First-principles data

When the gas-phase DI process e⁻ + HfF<sub>2</sub>(NH<sub>2</sub>) → 2e⁻ + HfF<sub>2</sub>⁺ + NH<sub>2</sub> is calculated with B2GP-PLYP-D3(BJ)//ωB97X-D3(BJ) (remark: not checked against measurements), the thermochemical reaction threshold ΔE(0 K) is 12.10 eV.
We ran ωB97M-V//ωB97X-D3(BJ) on the gas-phase dissociative electron attachment e⁻ + TaCl4(SMe) → TaCl4⁻ + SMe (remark: not checked against measurements; a ground state's spin is unsure) and found that its thermochemical reaction threshold ΔE(0 K) is 0.68 eV.
We ran PBE0-D3(BJ)//ωB97X-D3(BJ) on the gas-phase dissociative electron attachment e⁻ + ZnMe(OMe) → Zn(OMe) + CH3⁻ (remark: not checked against measurements) and found that its thermochemical reaction threshold ΔE(0 K) is 3.19 eV.
When the polar dissociation of an isolated HfHCl molecule to HfCl⁺ and H⁻ by electron impact is calculated with PBE0-D3(BJ)//ωB97X-D3(BJ) (remark: not checked against measurements), the thermochemical reaction threshold ΔE(0 K) is 9.20 eV.
We ran ωB97M-V//ωB97X-D3(BJ) on the dissociative (e,2e) reaction of gas-phase Re(O)H leading to neutral ReH and the O⁺ ion (remark: not checked against measurements; includes a large, rough spin-orbit shift; a ground state's spin is unsure) and found that its thermochemical reaction threshold ΔE(0 K) is 19.98 eV.
We ran B2GP-PLYP-D3(BJ)//ωB97X-D3(BJ) on the gas-phase dissociative electron attachment e⁻ + CH2(SiMe3)2 → (CH3)3SiCH2Si(CH2)(CH3)2⁻ + H (parent molecule: bis(trimethylsilyl)methane) (remark: not checked against measurements) and found that its thermochemical reaction threshold ΔE(0 K) is 3.23 eV.
When the gas-phase dissociative electron attachment e⁻ + Ni(CO)3(OH2) → Ni(CO)2(OH2)⁻ (as loosely held pieces) + CO is calculated with r²SCAN-D4//ωB97X-D3(BJ) (remark: not checked against measurements; the double hybrid and the other functionals disagree), the thermochemical reaction threshold ΔE(0 K) is 0.85 eV.
We ran B2GP-PLYP-D3(BJ)//ωB97X-D3(BJ) on the gas-phase ion-pair formation e⁻ + FeCp(OH) → Fe(OH)⁺ + Cp⁻ + e⁻ (remark: not checked against measurements) and found that its thermochemical reaction threshold ΔE(0 K) is 9.37 eV.
We ran B2GP-PLYP-D3(BJ)//ωB97X-D3(BJ) on the gas-phase dissociative ionization e⁻ + HfCp2Cl → HfCpCl⁺ + Cp + 2 e⁻ (remark: not checked against measurements) and found that its thermochemical reaction threshold ΔE(0 K) is 11.21 eV.
When the gas-phase dissociative ionization e⁻ + 4-MeC6H4NH2 → C7H7⁺ (SMILES Cc1cc[c]cc1) + NH2 + 2 e⁻ (parent molecule: 4-methylaniline) is calculated with CCSD(T)//ωB97X-D3(BJ), the thermochemical reaction threshold ΔE(0 K) is 12.50 eV.
When the gas-phase dissociative electron attachment e⁻ + BCl3(NCMe) → BCl3⁻ + MeCN (NCMe: acetonitrile) is calculated with r²SCAN-D4//ωB97X-D3(BJ) (remark: not checked against measurements), the thermochemical reaction threshold ΔE(0 K) is -0.31 eV.
When the gas-phase dissociative ionization e⁻ + HfHF2 → HfF2 + H⁺ + 2 e⁻ is calculated with B2GP-PLYP-D3(BJ)//ωB97X-D3(BJ) (remark: not checked against measurements; the spin-orbit correction may lower a closed shell slightly too much), the thermochemical reaction threshold ΔE(0 K) is 16.47 eV.
When the gas-phase dissociative electron attachment e⁻ + WF5(OtBu) → WF4(OtBu) + F⁻ is calculated with PBE0-D3(BJ)//ωB97X-D3(BJ) (remark: not checked against measurements), the thermochemical reaction threshold ΔE(0 K) is 1.79 eV.
We ran r²SCAN-D4//ωB97X-D3(BJ) on the polar dissociation of an isolated GaClI<sub>2</sub> molecule to GaI<sub>2</sub>⁺ and Cl⁻ by electron impact (remark: not checked against measurements) and found that its thermochemical reaction threshold ΔE(0 K) is 7.85 eV.
When dissociative electron attachment to gas-phase AlFBr<sub>2</sub> yielding F⁻ and AlBr<sub>2</sub> is calculated with CCSD(T)//ωB97X-D3(BJ) (remark: not checked against measurements), the thermochemical reaction threshold ΔE(0 K) is 3.26 eV.
When dissociative electron attachment to gas-phase GeCl<sub>2</sub>I<sub>2</sub> yielding I⁻ and GeCl<sub>2</sub>I is calculated with ωB97M-V//ωB97X-D3(BJ) (remark: not checked against measurements), the thermochemical reaction threshold ΔE(0 K) is -0.60 eV.
When the gas-phase ion-pair formation e⁻ + Hthd → (CH3)3CCCHC(O)C(CH3)3⁺ + OH⁻ + e⁻ (parent molecule: 2,2,6,6-tetramethyl-3,5-heptanedione (enol)) is calculated with PBE0-D3(BJ)//ωB97X-D3(BJ) (remark: not checked against measurements), the thermochemical reaction threshold ΔE(0 K) is 10.43 eV.
We ran r²SCAN-D4//ωB97X-D3(BJ) on the electron-induced cleavage of a free C<sub>5</sub>F<sub>10</sub>O molecule into neutral CF<sub>3</sub>CFC(O)CF<sub>3</sub>, the CF<sub>3</sub>⁺ fragment ion and 2 outgoing electrons (parent molecule: perfluoro(3-methyl-2-butanone)) and found that its thermochemical reaction threshold ΔE(0 K) is 12.10 eV.
We ran ωB97M-V//ωB97X-D3(BJ) on the electron-impact fragmentation of MnH(CO)<sub>2</sub> gas into the anion MnH(CO)⁻ and the cation CO⁺ (remark: not checked against measurements; a ground state's spin is unsure; spin-contaminated) and found that its thermochemical reaction threshold ΔE(0 K) is 14.07 eV.
When the gas-phase dissociative electron attachment e⁻ + SiCpF → SiF⁻ + Cp is calculated with ωB97M-V//ωB97X-D3(BJ) (remark: not checked against measurements), the thermochemical reaction threshold ΔE(0 K) is 2.61 eV.
We ran PBE0-D3(BJ)//ωB97X-D3(BJ) on the gas-phase reaction e + RuH<sub>3</sub> → RuH<sub>2</sub>⁺ + H + 2e with rearrangement of the fragment ion (remark: not checked against measurements) and found that its thermochemical reaction threshold ΔE(0 K) is 9.87 eV.
When the gas-phase ion-pair formation e⁻ + InMeI2 → InI2⁻ + CH3⁺ + e⁻ is calculated with PBE0-D3(BJ)//ωB97X-D3(BJ) (remark: not checked against measurements), the thermochemical reaction threshold ΔE(0 K) is 9.21 eV.
We ran ωB97M-V//ωB97X-D3(BJ) on dissociative electron attachment to gas-phase CHFBr<sub>2</sub> yielding F⁻ and CHBr<sub>2</sub> (remark: not checked against measurements) and found that its thermochemical reaction threshold ΔE(0 K) is 1.30 eV.
We ran CCSD(T)//ωB97X-D3(BJ) on the polar dissociation of an isolated TaH<sub>3</sub> molecule to TaH<sub>2</sub>⁺ and H⁻ by electron impact (remark: not checked against measurements) and found that its thermochemical reaction threshold ΔE(0 K) is 9.83 eV.
We ran r²SCAN-D4//ωB97X-D3(BJ) on the gas-phase dissociative ionization e⁻ + AsH2(SiH3) → AsH2 + SiH3⁺ + 2 e⁻ (remark: not checked against measurements) and found that its thermochemical reaction threshold ΔE(0 K) is 10.96 eV.
When the process e⁻ + SiF<sub>3</sub>(OSiH<sub>3</sub>) → SiF<sub>3</sub> + SiH<sub>3</sub>O⁻ (dissociative attachment, gas phase) is calculated with B2GP-PLYP-D3(BJ)//ωB97X-D3(BJ) (remark: not checked against measurements), the thermochemical reaction threshold ΔE(0 K) is 3.01 eV.
We ran B2GP-PLYP-D3(BJ)//ωB97X-D3(BJ) on the gas-phase dissociative electron attachment e⁻ + ZnEt(NiPr2) → ZnEt + NiPr2⁻ (remark: not checked against measurements) and found that its thermochemical reaction threshold ΔE(0 K) is 2.36 eV.
We ran r²SCAN-D4//ωB97X-D3(BJ) on the gas-phase dissociative ionization e⁻ + Hf(NEt2)2 → Hf(NEt2)⁺ + NEt2 + 2 e⁻ (remark: not checked against measurements) and found that its thermochemical reaction threshold ΔE(0 K) is 9.18 eV.
We ran CCSD(T)//ωB97X-D3(BJ) on dissociative electron attachment to gas-phase AsBr<sub>2</sub> yielding Br⁻ and AsBr (remark: not checked against measurements) and found that its thermochemical reaction threshold ΔE(0 K) is -0.77 eV.
When the dissociative (e,2e) reaction of gas-phase AlH(NCO) leading to neutral Al(NCO) and the H⁺ ion is calculated with ωB97M-V//ωB97X-D3(BJ) (remark: not checked against measurements), the thermochemical reaction threshold ΔE(0 K) is 14.86 eV.
We ran B2GP-PLYP-D3(BJ)//ωB97X-D3(BJ) on the gas-phase dissociative ionization e⁻ + SiMe3(SMe) → SiMe3 + SMe⁺ + 2 e⁻ (remark: not checked against measurements) and found that its thermochemical reaction threshold ΔE(0 K) is 12.94 eV.
We ran PBE0-D3(BJ)//ωB97X-D3(BJ) on the gas-phase dissociative ionization e⁻ + AlMe2(NEtMe) → AlMe2 + NEtMe⁺ (rearranged) + 2 e⁻ (remark: not checked against measurements) and found that its thermochemical reaction threshold ΔE(0 K) is 9.09 eV.